Simulation summary

With r²SCAN+rVV10 with HSE06 band edges, we obtain for I4/mmm WSi2(001)/R-3m RbPrSe2(10-14) (remark: this method failed a lab check: a barrier's change between two metals on one substrate; 4f levels left out) a Schottky barrier to the conduction band of 0.77 eV and a Schottky barrier to the valence band of 1.75 eV.

Calculations on the Mo3Ga–SiO2 interface with DFT-r2SCAN (remark: a learned potential made the glass) yield an effective workfunction Φ_eff of 4.138 eV, an electrode work function (WF) after interface cleavage of 4.279 eV and an unrelaxed work of separation of 0.603 J m⁻².

With r²SCAN+rVV10, we obtain for P42/n Nb3Si(100) with an I4/mmm ZrH2(112) overlayer a work of separation per unit area of 3.08 J m⁻², a minimum atom–atom distance between film and substrate of 2.00 Å and a ΔΦ (ZrH2 relative to Nb3Si) of -0.36 eV.

With r²SCAN+rVV10, we obtain for I41/a SrAu2O4(100) with a P21/m TaSe3(10-1) overlayer (remark: this method failed a lab check: work of separation) a work of separation per unit area of 0.46 J m⁻².

With r²SCAN with HSE06 band edges, we obtain for V3Pd in contact with ZnO(0001) (remark: this method failed its lab check) a Schottky barrier to the conduction band of -0.84 eV and a Schottky barrier to the valence band of 3.34 eV.

Calculations on a GaN channel with a Si0.6Be0.4O1.6 dielectric with r²SCAN with hybrid band edges (remark: a learned potential made the glass; this method failed a lab check: barrier for electrons) yield a CBM of Si0.6Be0.4O1.6 relative to GaN of 4.311 eV.

With r²SCAN+rVV10, we obtain for I-42m Cu2CdGeSe4(103) with a P6/mmm SrAg5(0001) overlayer a minimum atom–atom distance between film and substrate of 2.48 Å and an interfacial dipole of -1.36 eV.

Calculations on Ce(001) on LiCl(110) (rock salt structure) with r²SCAN+rVV10 (remark: this method failed a lab check: a work of adhesion's change between two substrates) yield an interface separation energy of 0.64 J m⁻², a work of adhesion (capped at twice the metal surface energy) of 0.64 J m⁻² and a contact angle θ of 124 deg.

With r²SCAN+rVV10, we obtain for I-42d CuBSe2(110) with a P63/mmc Ti2AlN(0001) overlayer a minimum atom–atom distance between film and substrate of 2.10 Å and an interfacial dipole of 0.48 eV.

With r²SCAN+rVV10, we obtain for an Ag(111) coating on cubic perovskite-type KMgF3(110) (remark: this method failed a lab check: a work of adhesion's change between two substrates) an interface separation energy of 0.44 J m⁻², a work of adhesion (capped at twice the metal surface energy) of 0.44 J m⁻² and a contact angle θ of 130 deg.

Calculations on F-43m BAs(110) on F-43m HoAuSn(110) with r²SCAN+rVV10 with HSE06 band edges (remark: 4f levels left out) yield a VBM of BAs relative to HoAuSn of -0.50 eV and a CBM of BAs relative to HoAuSn of 1.22 eV.

Calculations on the Fd-3m Ge(110)/P-4m2 AlInP2(100) [zincblende (110)] heterojunction, coincidence cell 3 with DFT-HSE06 (remark: this method missed its lab check) yield a VBM of Ge relative to AlInP2 of 1.22 eV and a CBM of Ge relative to AlInP2 of -0.25 eV.

With a dielectric-dependent hybrid + spin-orbit coupling, we obtain for LaAl0.5Sc0.5O3/NaNbO3 on LaAl0.5Sc0.5O3(001) (remark: this method failed a lab check: barrier for electrons) a CBM of NaNbO3 relative to LaAl0.5Sc0.5O3 of -2.949 eV.

With r²SCAN+rVV10 with HSE06 band edges, we obtain for the C2/m HgCdO2(11-1)/P21/c La2SiO5(100) heterojunction a VBM of HgCdO2 relative to La2SiO5 of 0.01 eV and a CBM of HgCdO2 relative to La2SiO5 of -4.38 eV.

With HSE06 + spin-orbit coupling, we obtain for the junction between Ga0.8125Al0.1875N and AlN, strained to AlN (0001) a CBM of AlN relative to Ga0.8125Al0.1875N of 1.219 eV, a calculated bandgap of Ga0.8125Al0.1875N of 3.693 eV and a calculated bandgap of AlN of 5.636 eV.

Calculations on a GaN channel with an Al0.5Hf0.5O1.27N0.32 dielectric with dielectric-dependent PBE0 (remark: a learned potential made the glass) yield a calculated insulator bandgap E_g of 5.513 eV.

Calculations on P-4m2 InGaSb2(001) [zincblende (100)] on Cmce Ba2PdF6(100) with r²SCAN+rVV10 with HSE06 band edges yield a VBM of InGaSb2 relative to Ba2PdF6 of 3.05 eV and a CBM of InGaSb2 relative to Ba2PdF6 of -0.86 eV.

With r²SCAN with hybrid band edges, we obtain for a GaN channel with a Ta0.8B0.2O2.3 dielectric (remark: a learned potential made the glass; this method failed a lab check: barrier for electrons) a CBM of Ta0.8B0.2O2.3 relative to GaN of 1.483 eV.

Calculations on F-43m InSb(110) on P4mm BaTiO3(110) with r²SCAN+rVV10 yield a work of separation per unit area of 0.63 J m⁻², a minimum atom–atom distance between film and substrate of 2.13 Å and an interfacial dipole of 0.67 eV.

Calculations on CuAl in contact with SiGe(110) with DFT-r2SCAN yield an energy per unit interface area of 1.20 J m⁻².

Calculations on a RuAl(110) coating on In2O3(110) (bixbyite type) with r²SCAN+rVV10 (remark: the interface didn't stay intact; this method failed its lab check) yield an interface separation energy of 2.02 J m⁻², a work of adhesion (capped at twice the metal surface energy) of 2.02 J m⁻² and a contact angle θ of 105 deg.

With r²SCAN+rVV10, we obtain for Pnma MgB4(100) with a P6/mmm YCu5(0001) overlayer (remark: this method failed a lab check: work of separation) a work of separation per unit area of 2.34 J m⁻².

With DFT-r2SCAN, we obtain for Ba on α-Ga2O3(0001) an energy per unit interface area of -3.62 J m⁻².

Calculations on the Cu3Au(111)–1L-Bi2Se3 interface with r²SCAN+rVV10 yield an unrelaxed work of separation W_sep of 0.983 J m⁻², a vertical distance between the monolayer and the surface of 2.293 Å, a WF of the contact of 4.772 eV and a sheet-induced vacuum level shift of -0.132 eV.